Calculated properties

* Li3Ni2RuO6 (space group C2/m): HSE06 volume 9.0 Å3/atom
* ε-bismuth oxide (space group Pccn, orthorhombic): r2SCAN+rVV10 ρ 8.94 g cm⁻³, decomposition energy ΔE_d (compound minus competing phases) 14 meV/atom, cohesive energy 4.06 eV per atom; vs measured: Bi2O3 (P21/c): cohesive energy = 1735.6 kJ/mol, or 3.5977 eV per atom (298.15 K, enthalpy of atomisation at 298 K); Bi2O3 (bismite, P21/c): density = 9.37 g/cm³
* Na3P7 (space group R3c): DD-r2SCANH calculated E_g 2.97 eV
* EuRh3B2H2 (space group Cmmm): r²SCAN maximum local magnetic moment 6.40 μB, volume magnetization μ_0M 0.92 T, magnitude of the spin polarisation of the Fermi-level density of states 38 %, energy gain of the FM state over the most stable alternative spin configuration 5 meV per magnetic atom
* NaPb₂IF₄ (space group P4mm, tetragonal): HSE06+D3 calculated minimum vertical gap between the valence and conduction bands 4.07 eV, ρ 6.70 g cm⁻³, decomposition energy ΔE_d (compound minus competing phases) 28 meV/atom
* BiHg₃Se₄Br (space group P6₃mc, hexagonal): r2SCAN+D4 net magnetization 0.00 Bohr magnetons per atom
* Fe₃Co₃RhAs (space group R3̄m, rhombohedral): r²SCAN volume 12.3 Å3/atom
* HfSnSeS2 (space group Pnma), gap: HSE06, wavelength: 589, thickness: 500: r2SCAN+rVV10 with independent particles and HSE06's gap high-frequency dielectric constant ε_∞ in the independent-particle approximation 8.77